Simulation summary

The (001) face of MgCuGa₂ [Pnma] was studied in DFT (r2SCAN), where its work function φ equals 4.01 eV.